Simulation summary

- otherwise clean (001) surface of GaAs in the β2(2×4) structure, reaction AsH2C(CH3)3(g) + CH3* → AsHC(CH3)3* + CH4(g) (exchange with a surface group; the molecule's H atom bonds to the surface group's C atom, and the rest of the molecule stays on the surface) at a surface Ga atom at the trench's edge, As-H at a neighbouring site, 2.55 nm² periodic surface cell: RPBE//r2SCAN+rVV10 (remark: not checked against measurements) activation barrier (from the adsorbed state) 1.40 eV, transition-state energy (relative to the separated reactants) 1.42 eV, reverse barrier (from the adsorbed products) 1.19 eV